Calculated properties

trigonal HfZr₂VN₄ (P3m1) by PET-OMat-S (machine-learned potential) (remark: without LO-TO splitting) → highest Γ-point phonon frequency 656 cm^-1
BeCdSi2As4 (I-4), -2.25% uniaxial strain along [001], other dimensions held by PET-OMAD-S (machine-learned potential) (remark: without LO-TO splitting) → highest Γ-point phonon frequency 500 cm^-1
orthorhombic TiNiGe (Pnma), +2% uniaxial strain parallel to [010] by GGA-PBEsol (remark: without LO-TO splitting) → highest Γ-point phonon frequency 311 cm^-1
BaCuAlSi2 (I-4m2), +1.6% uniaxial strain along [001], other dimensions held by GGA-PBEsol (remark: without LO-TO splitting) → highest Γ-point phonon frequency 347 cm^-1
Bi4S4I3Cl (Cm), on the lattice of Bi4Se4I3Cl by r²SCAN+D3(BJ) (remark: without LO-TO splitting) → highest Γ-point phonon frequency 240 cm^-1
orthorhombic YScN₂ (Cmmm) by GGA-PBEsol (remark: without LO-TO splitting) → highest Γ-point phonon frequency 546 cm^-1
Si2Ge3C (Imm2), at 5 GPa by r²SCAN (remark: without LO-TO splitting) → highest Γ-point phonon frequency 683 cm^-1
Rb2AgAuTe2 (P-6m2) by HSE (remark: without LO-TO splitting) → highest Γ-point phonon frequency 141 cm^-1